DFT results

formula & symmetry & system & method & remark & result \\
\hline
In₃Al₅P₆Sb₂ & Cm, monoclinic & neutral antimony antisite on the indium site (SbIn) (site 3 of 3), supercell size: 48 atoms & GGA-PBEsol & doubtful: it relaxed to a cell whose proportions differ from the given one's by over 8% & near-Fermi-level density of states (DOS, window half-width ≈ 0.4 eV) 0.106 states/eV per atom \\
Ca3InN3 & Cmcm & - & HSE06 & - & cell parameter a 9.152 Å; b 10.42 Å; unit cell dimension c 5.026 Å; ρ_calc 3.838 g/cc; mean nearest-neighbor separation 2.194 Å; shortest nearest-neighbor distance 2.083 Å \\